ordered W0.5Mo0.5O3 (space group P21/m), +2% biaxial strain in the (001) plane / rev-vdW-DF2 / volume 12.9 Å³ per atom